Simulation summary

Crystal & Space group & Theory & Result \\
\hline
monoclinic Li1 Mn1 P2 S6 & C2/c & HSE06 & calculated E$_{gap}$ 1.16 eV \\
orthorhombic LiAgNiF$_{4}$ (lithium silver nickel fluoride) & Imma & r2SCAN+U & convex hull distance ΔE$_{hull}$ 66 meV per atom; mass per unit volume 4.73 g cm⁻³ \\
monoclinic Ag$_{6}$Au$_{3}$Sn intermetallic & P2$_{1}$/m & r²SCAN & distance between nearest silver atoms 2.86 angstrom; shortest Ag–Au bond length 2.88 angstrom; shortest Ag–Sn bond length 2.90 angstrom \\
monoclinic YSc$_{5}$Sb$_{6}$ (yttrium scandium antimonide) & C2/m & r2SCAN+rVV10 & Y 4d electron count per atom (filled states) 2.1; Sc 3d electron count per atom (filled states) 1.8; DOS-weighted average of E − E$_{F}$ over occupied Sc 3d states -2.16 eV; Sb 5s electron count per atom (filled states) 1.6; DOS-weighted average of E − E$_{F}$ over occupied Sb 5s states -9.31 eV; Sb 5p electron count per atom (filled states) 4.0 \\
tetragonal RbAu$_{3}$Tl$_{4}$ intermetallic & P4/mmm & r²SCAN & Fermi-level density of states g(E$_{F}$) in the presence of SOC 0.43 per eV per atom \\
cubic Ti$_{2}$FeCo intermetallic & Fm-3m & r²SCAN & site-resolved magnetic moment (Ti) -0.55 Bohr magnetons; site-resolved magnetic moment (Fe) 1.46 Bohr magnetons; site-resolved magnetic moment (Co) 1.32 Bohr magnetons \\
monoclinic CuNpBr$_{6}$ (copper neptunium bromide) & C2 & r2SCAN+rVV10 & convex hull distance ΔE$_{hull}$ 31 meV per atom; cohesive energy E$_{c}$ 3.37 eV atom⁻¹; mass per unit volume 5.08 g cm⁻³; formation energy with SOC -1.123 eV atom⁻¹ \\
TeOF2 & P21 & r2SCAN+rVV10 shifted to the HSE06 gap & RI at 589 nm (35° from the c axis) 1.85; 589 nm refractive index along an indicatrix axis inclined at 29° to a 1.86; refractive index for 589 nm light polarised parallel to the b-axis 1.87 \\